crystal; space group; theory; result
BiZrMg6; Amm2, no. 38; r²SCAN; bulk resistivity times mean free path along the axis where the product is largest 46.8 ×10⁻¹⁶ Ω m²
Ag2CuPd2; C2/c, no. 15; r²SCAN; bulk resistivity times mean free path along the axis where the product is largest 13.1 ×10⁻¹⁶ Ω m²
SnGaCoLa2; P4/mmm, no. 123; r²SCAN; bulk resistivity times mean free path along the axis where the product is largest 28.4 ×10⁻¹⁶ Ω m²
La3CeNd2N6; C2/m; r²SCAN; bulk resistivity times mean free path along the axis where the product is largest 33.5 ×10⁻¹⁶ Ω m²
InTiZrHf; P4/nmm, no. 129; r²SCAN; bulk resistivity times mean free path along the axis where the product is largest 58.0 ×10⁻¹⁶ Ω m²
AlWHf2; P4/mmm, no. 123; r²SCAN; bulk resistivity times mean free path along the axis where the product is largest 22.4 ×10⁻¹⁶ Ω m²
Cu3PdY4; Pmm2, no. 25; r²SCAN; bulk resistivity times mean free path along the axis where the product is largest 27.5 ×10⁻¹⁶ Ω m²
ordered MgGa0.5Al0.5; P4/mmm, no. 123; r²SCAN; bulk resistivity times mean free path along the axis where the product is largest 8.85 ×10⁻¹⁶ Ω m²
NaSr2TeO6; P21/c; r²SCAN; "bulk resistivity times mean free path along the axis where the product is largest 281 ×10⁻¹⁶ Ω m²; spin polarization of the current -100 %"
In2Cu2PdNiHf2; P-4m2, no. 115; r²SCAN; bulk resistivity times mean free path along the axis where the product is largest 18.2 ×10⁻¹⁶ Ω m²
Mg5ZnIn; P4/mmm; r²SCAN; bulk resistivity times mean free path along the axis where the product is largest 12.0 ×10⁻¹⁶ Ω m²
RuGdB2; Pnma, no. 62; r²SCAN; "bulk resistivity times mean free path along the axis where the product is largest 31.0 ×10⁻¹⁶ Ω m²; spin polarization of the current -3 %"